Calculations on nitrogen replacing oxygen (N<sub>O</sub>) (next to 2 Al, 1 Mg and 1 Zn) in magnesium zinc aluminum oxide (MgZnAl<sub>4</sub>O<sub>8</sub>) [R3m] (1 out of 16) with MS0 yield a net spin magnetic moment per cell of 0.999 Bohr magnetons and a largest local magnetic moment (spin contribution) of 0.461 Bohr magnetons.